Computed values

Q: What does r²SCAN give for TcBa2H7 [#8]?
A: The hole mass (harmonic mean over directions) is 4.287 m_e, the shear modulus (Hill average) is 13.44 GPa, the Young's modulus (Hill average) is 36.09 GPa, the Poisson's ratio (Hill average) is 0.342 and the longitudinal speed of sound in a polycrystal is 3.566 km/s.

Task: estimate the r²SCAN result for Zn3MgNi6W2 [#107].
Answer: energy of formation -0.12 eV per atom

Q: What does GGA-PBEsol give for LiCsSe [#187]?
A: The mean electron mass is 0.29 electron masses.

Q: What does HSE give for AlIn2N3 [#186]?
A: The calculated band gap is 1.53 eV.